Simulation summary

initially bare TiN(100), after adsorbing 8.4 I per nm², 0.71 nm² cell
functional: r2SCAN+rVV10
remark: from a provisional projection
mean I-Ti ICOHP (added I bonded to 1 Ti): -2.12 eV
mean I-Ti bond order ICOBI (added I bonded to 1 Ti): 0.45